Simulation summary

Task: estimate the TPSS result for TaNbN (P4/nmm).
Answer: atomic volume 13.2 Å^3/atom